{"formula": "BaPd2As2", "sg": "P4/mmm", "xc": "r²SCAN", "magnetization M [μB/atom]": 0.00}
{"formula": "Dy4VMn3B16", "sg": "Pm", "xc": "r²SCAN", "remark": "4f moments left out; the magnetic order is undecided", "magnetization M [μB/atom]": 0.00}